At the DFT (r2SCAN) level, Cu3Zn2Al3 intermetallic (space group R-3m) shows an energy of formation of -0.12 eV/atom.
At the DFT (r2SCAN) level, the strontium lanthanum aluminum nitride SrLa3AlN3 (space group I4mm) (remark: the magnetic order is undecided) shows a net moment of 0.07 μB/atom.
According to DFT (r2SCAN), FeMn2TiHfSi (space group Cmc21) has a mean energy of a set of vacancies of 2.57 eV.
At the hybrid DFT (HSE06) level, Mg3Pd20Si6 (space group Fm-3m) shows a calculated band gap of 0.00 eV.
According to RPBE, a (001)-oriented surface of TaCo4Ga3 intermetallic (space group Pmmn) (remark: on (001), O next to Ga, H to Co) has a barrier to splitting gaseous H2O in RPBE of 0.93 eV and a transition-state energy for splitting H2O in RPBE of 0.93 eV.
According to DFT (r2SCAN), a (110)-oriented surface of nickel trialuminide (space group Cmcm) (nonmagnetic calculation) has a work function of 4.25 eV.
According to hybrid DFT (HSE06), La3Zn3As3N2 (space group Pmmn) has a calculated least direct gap of 0.58 eV.
According to r2SCAN+rVV10, Sn4MnCd3Ag8Te12SeS3 (space group Pm) has a bulk modulus of 46 GPa.